Calculated properties

TiCu7Al5 [C2], Zn_Al (next to 6 Cu), 1 out of 10 / DFT-LDA (remark: doubtful: it includes the strain energy of another functional's geometry) / energy of substitution: 0.49 eV
LaNiIn [P31m], Zn_In, 1 out of 9 / HSE06 hybrid DFT / energy of substitution: 0.55 eV
Ti2Sn [P63/mmc], Mg_Sn, 1 out of 12 / DFT (PBEsol) (remark: doubtful) / energy of substitution: 1.87 eV
InS [Pnnm], Ca substituting for In, 1 in 16 / r2SCAN+D3(BJ)-ATM (remark: doubtful: it relaxed to a cell whose proportions differ from the given one's by over 8%) / energy of substitution: -1.45 eV
TaMo3S7Se [P3m1], As_S (site 3 of 7), 1 out of 28 / rVV10 / energy of substitution: 2.38 eV
Hg4S3Se [P3m1], Sb_Se (site 2 of 2), 1 out of 6 / DFT (PBEsol) / energy of substitution: 1.29 eV
Ba2SbTe5 [I4mm], Sn_Sb, 1 out of 4 / DFT (PBEsol) (remark: doubtful) / energy of substitution: -0.30 eV
Sc4RuZnGa2 [R-3m], Ir_Ru, 1 out of 4 / DFT (PBEsol) / energy of substitution: -0.75 eV